Simulation summary

PW6B95-D3(BJ) on a saddle from the learned potential OrbMol-v2 gives gas-phase NH3 activation by NiCl2 through oxidative addition to yield NiH(NH2)Cl2 (remark: not checked against measurements; DFT didn't confirm this saddle) a transition-state electronic energy relative to the separated reactants (triplet path) of 239.0 kJ/mol.

r2SCAN-D4 on a saddle from the learned potential OrbMol-v2 gives the gas-phase ligand exchange WH2Cp2 + AlH3 → WH3Cp + AlH2Cp (remark: not checked against measurements; DFT didn't confirm this saddle; strong spin-orbit coupling is left out) a ΔE_el(separated reactants → TS) for step 2 of 2 on the singlet potential energy surface of 22.2 kJ/mol.